Hg4Mg2Se3Te3 (No. 1) / DFT (r2SCAN) / effective mass of electrons: 0.05 m0
RbSnAs (R3m) / DFT-PBEsol / effective mass of electrons: 0.07 m0